r2SCAN+rVV10 gives Nb6FeAl2 intermetallic in P-62m a density of states within about 0.2 eV of the Fermi level of 0.639 states/eV per atom.

MS0 predicts that Sc2PdSi2 (scandium palladium silicide) in C2/m (remark: doubtful: the average over energy may be far from the value at the Fermi level itself, and can even change the other way) has a density of states within about 0.2 eV of the Fermi level of 0.655 states/eV per atom.

PBEsol+SOC gives BaZn2Si (barium zinc silicide) in Cmcm a density of states within about 0.2 eV of the Fermi level of 0.338 states/eV per atom.

DFT (PBEsol) gives Au3Cu intermetallic in Pmmn (biaxial ε∥ = +0.8%, (001) plane) a density of states within about 0.2 eV of the Fermi level of 0.315 states/eV per atom, an energy relative to the unstrained cell of 1.386 meV/atom and a mean in-plane stress, positive in tension of 1.391 GPa.

DFT (LDA) gives Cr2ZnC (chromium zinc carbide) in R-3m a density of states within about 0.2 eV of the Fermi level of 0.990 states/eV per atom and a mean Fermi velocity of 2.391 10⁵ m/s.

DFT (LDA) gives oxygen (O) in C2/c a density of states within about 0.2 eV of the Fermi level of 0.167 states/eV per atom and an energy relative to the Cmcm structure of 156.5 meV/atom.

rev-vdW-DF2 gives Ti2SiMoC4 in C2/m a density of states within about 0.2 eV of the Fermi level of 0.312 states/eV per atom.

DFT (PBEsol) predicts that MnFe3 intermetallic in Pmma (uniaxially strained by +4.5% along [100], zero transverse strain) has a density of states within about 0.2 eV of the Fermi level of 1.120 states/eV per atom, a spin polarisation near the Fermi level of 49.44 %, a largest spin moment on one atom of 2.284 μB, an energy relative to the unstrained cell of 24.14 meV/atom and a uniaxial stress, positive in tension of 15.11 GPa.

DFT (r2SCAN) predicts that Mo3Hg intermetallic in Pm-3n has a density of states within about 0.2 eV of the Fermi level of 0.499 states/eV per atom.

DFT (PBEsol) gives Pt5CuP in P4/mmm (+1.2% uniaxial strain along [100]) a density of states within about 0.2 eV of the Fermi level of 0.785 states/eV per atom, an energy relative to the unstrained cell of 0.852 meV/atom and a uniaxial stress, positive in tension of 1.868 GPa.

DFT (r2SCAN) gives PdO2F in C2221 (biaxial ε∥ = +3%, (010) plane) a density of states within about 0.2 eV of the Fermi level of 0.494 states/eV per atom, an energy relative to the unstrained cell of 9.321 meV/atom and a mean in-plane stress, positive in tension of 3.833 GPa.

DFT (r2SCAN) predicts that khatyrkite (Al2Cu) (biaxial ε∥ = +1.2%, (100) plane) has a density of states within about 0.2 eV of the Fermi level of 0.323 states/eV per atom, an energy relative to the unstrained cell of 2.477 meV/atom and a mean in-plane stress, positive in tension of 2.370 GPa.